1. diamond cubic silicon, interstitial Nb atom, charge +2, spin 3/2, about Td symmetry, nucleus: Si with 4 Si at 2.35 to 2.36 Å, 4.54 Å from the atom with the most spin, mean of 12 alike: DD-PBE0 on HSE06 geometries (remark: sensitive to the k-mesh; the isotropic part lacks core polarization) isotropic ²⁹Si hyperfine coupling a -1.98 MHz, axial ²⁹Si hyperfine coupling b (A∥ = a + 2b) 0.15 MHz